First-principles data

1. α-cristobalite SiO2(101) surface with 4.9 single silanol groups/nm², reaction O-AlMe2* + MeOH → O-AlMe(OMe)* + CH4 (co-reactant's ligand exchange; following O-H* + AlMe3 → O-AlMe2* + CH4; the grafted Al is bonded to one O and one OH of the surface), 1.63 nm² cell: r2SCAN+rVV10 highest occupied orbital energy E_HOMO of the reacted slab (vacuum level at zero, any gaseous product desorbed) -7.49 eV, E_LUMO − E_vac of the slab after reaction, with any gaseous byproduct removed -1.25 eV, reaction-induced change in the cell's outward surface dipole, with any gaseous byproduct removed, relative to the surface before the step 0.58 e Å
2. amorphous Si3N4 with 4.3 F and 4.3 NH per nm², etch step F2(g) → F (on a further H) + F (on a further Si), with the surface's N-Si and Si-N and N-H and Si-N parted, which frees HF, with the surface's N-Si, N-Si and N-N formed (the first reaction of F2 near the Si-N back bond (to *NH) of (*N)2(*NH)SiF), at a site with one Si that starts bonded to F at 1.59, N at 1.69, N at 1.80 and N at 1.84 Å, 1.16 nm² cell: r2SCAN+rVV10 (remark: one patch of a glass that a learned potential made; one site of one small amorphous model; the surface is metastable, as it has a lower form) E_HOMO (slab, before reaction, vs. vacuum) -6.24 eV, vacuum-referenced lowest unoccupied eigenvalue of the slab prior to the step -2.20 eV